First-principles data

Within optB88-vdW, the (100) surface of PdZrAs2 (P4/nmm) (7.7 Å film) is found to have a work function of 4.79 eV.

The (100) facet of Ta$_3$W$_2$Mo (No. 10) (5.6 Å thick film) was studied in r2SCAN+SOC, where its work function equals 3.91 eV.